{"compound": "Hf3TeSeS4", "system": "sheet", "method": "rSCAN", "EA [eV]": 4.98}